crystalline Si$_{3}$Ge (P-4m2) with 3.8×10²⁰ cm⁻³ of Bi impurities at 1.04% Si-site occupancy, ordered alloy, periodic array of neutral dopants, site beside 2 Si and 2 Ge, at the undoped r2SCAN lattice, site symmetry mm2 by r2SCAN meta-GGA (remark: not checked against measurements; another form is close in energy, and other methods may prefer it) => change in the Fermi level's height above the CBM on including SOC (rigid bands of the undoped host filled with as many electrons) -0.001 eV
heavily hafnium-doped GaN (P63mc, 2.78% of the gallium replaced, 1.2×10²¹ dopant atoms/cm³), periodic array of neutral dopants, at the undoped r2SCAN lattice by r2SCAN meta-GGA (remark: not checked against measurements) => change in the Fermi level's height above the CBM on including SOC (rigid bands of the undoped host filled with as many electrons) 0.000 eV
W_Sn-doped Zn$_{2}$SnO$_{4}$ (P$_{4122}$) at 25% site fraction, 3.1×10²¹ W/cm³, periodic array of neutral dopants, at the undoped r2SCAN lattice by r2SCAN meta-GGA (remark: not checked against measurements; dopant states pin the Fermi level, so the carrier count is an estimate) => change in the Fermi level's height above the CBM on including SOC (rigid bands of the undoped host filled with as many electrons) 0.000 eV